Calculated properties

r²SCAN ΔSCF gives an In atom (with a share of the trapped electrons; neighbours O at 2.12, 2.13, 2.21 and 2.27 Å; nearest metal In at 2.83 Å; 1.78 Å from the defect) at an O vacancy holding one H (charge -1; as H on metal; the missing O was bonded to 3 In and 1 Ga; nearest metals In at 1.6 Å, In at 1.8 Å, In at 2.2 Å, Zn at 3.5 Å and Ga at 3.6 Å) in InGaZnO4 in the amorphous state (remark: not checked against measurements; a learned potential made the glass; metals trap two of the electrons, and in HSE06 such forms are almost never as stable as charge +1; without the cell's charged background, about 0.2 eV higher per unit of positive charge) a core-level In 3d binding-energy shift (relative to its element's mean in the defect-free film) of -0.09 eV.
PBE0-D3(BJ)//ωB97X-D3(BJ) gives the removal of one chlorine atom from an isolated WClBr4 molecule to leave WBr4 (remark: not checked against measurements) a bond dissociation energy at 0 K of 2.70 eV.
transition-state theory on optB88-vdW//r²SCAN+rVV10 predicts that the reaction [C5H9O2]* + MoO2Cl2 → Cl* + [C5H9O2]MoO2Cl at a full inhibitor layer of pivalic acid (bound by tBuCOOH + OH* → C5H9O2* + H2O; 2.8 per nm²), less one molecule per cell, on amorphous SiO2 with 4.1 OH/nm² (1.45 nm² periodic slab, gas held at 10 Pa) (remark: not checked against measurements; one patch of a glass that a learned potential made; the slab has a lower form; with estimated vibrations) has a log10 of the rate constant of the reaction from the adsorbed state in s⁻¹ (400 °C) of 0.7.
DFT (PBEsol) gives Y-doped SrTiO3 perovskite with 1 Y on Ti sites and 1 interstitial hydrogen per 8 f.u. (lowest-energy config. found, stress = 0, SG P1, pseudocubic a ≤ b ≤ c) (remark: the same calculation in PBEsol on the r2SCAN+rVV10 structure missed its lab check) an optical permittivity along a of 5.52, an optical permittivity along b of 5.30 and an optical permittivity along c of 5.20.
r2SCAN meta-GGA gives an O atom (bonded to 1 In, 1 Ga and 1 Zn; 3.42 Å from the defect) at an O vacancy holding one H (charge -1; as H on metal; the missing O was bonded to 3 Ga; nearest metals Ga at 1.4 Å, In at 2.1 Å, Zn at 2.4 Å, Ga at 3.3 Å and Ga at 3.4 Å) in amorphous In-Ga-Zn oxide (In:Ga:Zn = 1:3:2) (remark: such values missed their lab check; a learned potential made the glass; metals trap two of the electrons, and in HSE06 such forms are almost never as stable as charge +1) a quadrupole coupling C_Q of ¹⁷O of 4.15 MHz and a field-gradient asymmetry η of 0.25.
HSE06 ΔSCF gives a C atom (bonded to 1 C at 1.48 Å and 4 Si at 1.70 to 2.06 Å; 2.4 Å from the defect's centre; 4.0 Å into the 4H-SiC from the interface at the C face (000-1) of 4H-SiC) at interstitial C (charge -2; 5.9 Å into the 4H-SiC from the interface at the C face (000-1) of 4H-SiC) in a stack of SiO2 on the {0001} faces of 4H-SiC (remark: atoms' shifts narrowly missed their lab check; one small model of the interface; includes a wider rearrangement of the stack; atoms move off their sites) a core-level C 1s binding-energy shift (relative to the mean line inside the 4H-SiC without the defect) of -2.49 eV.
optB88-vdW//r²SCAN+rVV10 gives the reaction N-H* + Hf(NMe2)4 → N-Hf(NMe2)3* + HNMe2 (Hf(NMe2)4 = tetrakis(dimethylamido)hafnium) at a full inhibitor layer of HCOOH (bound by HCOOH + NH2* → CHO2* + NH3; 4.3 per nm²), less one molecule per cell, on amorphous Si3N4 with 4.3 NH2 and 4.3 NH per nm² (1.16 nm² cell) (remark: not checked against measurements; its edge-sharing tetrahedra may be unusually reactive; one patch of a glass that a learned potential made; the slab has a lower form) a reaction energy (from the separated reactants to the adsorbed products) of -1.22 eV.
r²SCAN+rVV10 predicts that the reaction AlMe2(OiPr) → AlMe(OiPr)* + Me* (AlMe2(OiPr) = isopropoxodimethylaluminium) at a full inhibitor layer of bis(dimethylamino)dimethylsilane (bound by SiMe2(NMe2)2 → SiC6H17N2* + ½ H2; 1.9 per nm²) on bare Ru(0001) (1.57 nm² cell) (remark: not checked against measurements; from a constrained structure, not a true saddle; the inhibitors move aside, over an unknown barrier; the top may be a constrained point on the way into the layer) has a transition-state energy (relative to the separated reactants) of -0.59 eV.
optB88-vdW//rev-vdW-DF2 gives CNH2_ads → CNH_ads + H_ads on silicon-terminated NbSi2(10-12) (remark: the same calculation in rev-vdW-DF2 missed its lab check; the surface itself rearranges) an activation barrier from the adsorbed reactant of 1.02 eV.
r²SCAN on r²SCAN+rVV10 geometries predicts that the reaction Si-O + H2 → Si-H + H-O of one molecule with one Si-O bond in organosilicate glass (SiCOH) with one methyl group to each Si (modelled as Si22C22O33H66) (lowest found in a search over such bonds) (remark: the same calculation in r2SCAN+rVV10 missed its lab check on reaction energies; the glass is a bond-switching model) has a reaction energy (from the free gas and the empty glass, negative if favourable) of 0.88 eV.
PBEsol on r²SCAN+rVV10 geometries predicts that a free-standing Hf0.5Zr0.5O2 slab (parent phase: polar orthorhombic Pca21, orientation: (001), cation layers: 6) (polar axis c, Hf and Zr in alternate planes, at +1.5% biaxial strain, bare, faces named by its polarization as cut) (remark: not checked against measurements) has an energy of the equally strained crystal that it was cut from relative to the bulk monoclinic (P21/c) phase without strain of 79.5 meV per cation.
r²SCAN+rVV10 predicts that the reaction O-H* + Hf(NMe2)4 → O-Hf(NMe2)3* + HNMe2 (Hf(NMe2)4 = tetrakis(dimethylamido)hafnium) at a full inhibitor layer of pyrrole (bound by pyrrole + OH* → C4H4N* + H2O; 3.3 per nm²), less one molecule per cell, on amorphous HfO2 with 6.7 OH/nm² (1.19 nm² supercell) (remark: one patch of a glass that a learned potential made) has a Bader charge of the reacting O atom at the transition state of -1.35 e, a Bader charge of the reacting H atom at the transition state of 0.58 e, a Bader charge of the reacting Hf atom at the transition state of 2.41 e and a Bader charge of the reacting N atom at the transition state of -1.28 e.
r²SCAN + one-dimensional multiphonon theory with HSE06 coupling gives the divacancy (VSi–VSi) in Si (net magnetization 0 μB (q = 0), 1 μB (q = -1)) (remark: may be a broken-symmetry spin state; the spin is unsure; from an extrapolated curve; such values missed their lab check badly, and real capture can be far faster) a direct multiphonon capture cross-section at 300 K (electron capture at charge 0) of 1.7e-15 cm².
r2SCAN meta-GGA gives an O atom (bonded to 1 Ga and 3 Zn; 3.59 Å from the defect) at an O vacancy (charge 0; the missing O was bonded to 1 In and 2 Zn; nearest metals Zn at 1.6 Å, Zn at 1.7 Å, In at 1.9 Å, Zn at 3.0 Å and Zn at 3.0 Å) in non-crystalline In–Ga–Zn oxide with [In]:[Ga]:[Zn] = 1:3:6 (remark: not checked against measurements; a learned potential made the glass; with the core hole its sign may differ) an initial-state O 1s binding-energy shift (relative to its element's mean in the defect-free film) of 0.41 eV and an initial-state O 1s binding-energy shift (relative to the same atom without the defect) of 0.02 eV.
r²SCAN+rVV10 gives an inhibitor layer of trimethoxy(propyl)silane (bound by Si(nPr)(OMe)3 + H* → SiC5H13O2* + CH4O) on hydroxylated monoclinic ZrO2 (-111) surface with a bridging OH density of 4.5 nm⁻² (1.33 nm² slab cell, inhibitor loading 0.8 molecules/nm²) (remark: sensitive to the site) a mean length of the Si-O bonds to the surface of 1.75 Å, a mean length of the O-Zr bonds to the surface of 2.26 Å, a mean Bader charge of a molecule's largest adsorbed fragment of 0.90 e and a change in the cell's dipole moment from the uninhibited surface (positive if its positive end points outward) of 0.11 e Å.
vdW-DF2 gives TiBr4 on clean Rh(111) (molecular adsorption, coverage 1.01 nm⁻²) (remark: the same calculation in r2SCAN+rVV10 missed its lab check; partly dissociated, with a bond stretched by over 18%) an adsorption energy (negative if bound) of -1.88 eV.
r²SCAN+rVV10 gives the reaction SiH2Cl2(g) + Cl* → H* + SiHCl3(g) (exchange with a surface group; the two bonds swap partners) at a surface Ge atom on Cl/Ge(110) (1.36 nm² surface cell) (remark: includes the strain of a crowded layer) a H-Ge distance at the transition state (a bond that the reaction forms) of 1.73 Å, a Si-Cl distance at the transition state (a bond that the reaction forms) of 2.27 Å, a H-Si distance at the transition state (a bond that the reaction breaks) of 1.79 Å, a Ge-Cl distance at the transition state (a bond that the reaction breaks) of 2.36 Å and a lower bound on the transition state's imaginary frequency of 133 cm-1.
ωB97X-D3(BJ) predicts that gaseous Si(O)H2 (name: dihydridooxosilicon) has a Si-O distance of 1.515 Å, a Si-H distance (center to ligand) of 1.482 Å, a H-Si-H angle of 112 degrees and a H-Si-O angle of 124 degrees.
r²SCAN-D4//ωB97X-D3(BJ) predicts that the dissociation of gaseous Ir(CO)(PH3) into Ir(CO) and PH3 (remark: not checked against measurements) has a bond dissociation energy at 0 K of 1.84 eV.
r²SCAN+rVV10 predicts that in-plane N_S + V_S pair in a suspended 2H-MoS2 monolayer (remark: not checked against measurements) has a formation energy when neutral (from N2 gas and α-S) of 4.75 eV.
scalar-relativistic ωB97M-V gives an isolated Ti⁰–Os⁰ atom pair (spin treatment: unrestricted, state: lowest found) (remark: unlike r2SCAN's) a net number of unpaired spins (0.3 Å apart) of 2 and a net number of unpaired spins (0.35 Å apart) of 2.
ωB97M-V/SMD//B3LYP-D4 with 12 explicit outer waters and a learned potential's vibrations predicts that the aqueous conversion of [Cu(C3H4N2)2]⁺ (linear, singlet, ligand bound by 2 ring N, protonated at ring N ×2) to [Cu(C3H4N2)2(H2O)]⁺ (T-shaped, singlet, ligand bound by 2 ring N, protonated at ring N ×2) (balanced by liquid water; ligand, in any protonation state: imidazole) (remark: not checked against measurements; unsure by about 10 kJ/mol) has a standard Gibbs energy change at 25 °C of 1.0 kJ/mol.
r²SCAN ΔSCF on r²SCAN+rVV10 geometries gives a surface Zn atom (bonded to 3 O, and to O of the adsorbate; 0.1 Å below the adsorbate-free surface's top heavy atom) beside the adsorbed product of the step MoO2Cl2 → MoO2Cl* + Cl* on bare wurtzite ZnO(10-10) (coverage 0.75 per nm²) (remark: its lab check passed, but had no case like this; its calibration, in a metal, may not carry over; the product may have lower forms) a core-level Zn 2p3/2 binding energy (from the vacuum level of the adsorbate-free surface, calibrated to one measured line) of 1026.30 eV.
rev-vdW-DF2 predicts that Al_3/graphene (minimum-energy configuration found, non-reacted with the surface) (remark: the same calculation in r2SCAN+rVV10 missed its lab check) has a binding energy per atom against isolated adatoms (positive if bound) of 0.30 eV, an energy to detach one atom as an isolated adatom of 0.80 eV, an energy per atom relative to the bulk metal of 1.94 eV and a binding energy per atom against free atoms (positive if bound) of 1.41 eV.